Computed values

- IGZO (ZnInGaO4) [R3m], Si on the Ga site, chemical potentials referenced to the elemental phases: rev-vdW-DF2 with HSE06 band edges (remark: not checked against measurements) defect formation energy with E_F halfway between the VBM and CBM -2.89 eV, lowest-formation-energy charge state at midgap 1 e
- a-SiO2 slab with 4.1 surface OH per nm², reaction O-H* + Ru(cymene)(chd) → O-Ru(cymene)(chd·H)* (Ru(cymene)(chd) = (1,3-cyclohexadiene)(p-cymene)ruthenium), in-plane cell area 1.45 nm², pressure of the gas 10 Pa: transition-state theory on rev-vdW-DF2//r2SCAN+rVV10 (remark: this method missed its lab check on sticking probabilities; a lower path may exist; one patch of a glass that a learned potential made; the product can fall back, so it assumes a further step that takes 1 s; the saddle may be that of another motion; the slab has a lower form) log10 of the net rate per site in s⁻¹ at 150 °C, ignoring competing reactions -5.7, log10 of the net rate per site in s⁻¹ at 250 °C, ignoring competing reactions -7.7, log10 of the net rate per site in s⁻¹ at 350 °C, ignoring competing reactions -9.1, log10 of the net rate per site in s⁻¹ at 450 °C, ignoring competing reactions -10.1